Computed values

tetragonal CuGaSe₂(101)/tetragonal AgGaS₂(101) heterojunction by r2SCAN+rVV10 (remark: not checked against measurements) -> valence offset (film less substrate) 0.96 eV, conduction offset (film less substrate) -0.05 eV